DFT results

When a surface O atom (bonded to 2 Ta; accepting an H bond from N; 1.9 Å below the adsorbate-free surface's top heavy atom) beside reacted Hf(NMe2)4 (turned into C8H26HfN4 (with H2 from the slab, on O)) on OH-terminated amorphous Ta₂O₅ (4.7 OH nm⁻²) (at a coverage of 0.79/nm²) is calculated with r²SCAN+rVV10 (remark: one small patch, and a learned potential made the glass; the surface is metastable, as it has a lower form; other products may be lower), the length of the shortest oxygen–tantalum bond is 1.92 Å, the distance from O to its farthest bonded Ta neighbor is 1.95 Å and the acceptor···H separation in the H bond accepted from N–H is 2.05 Å.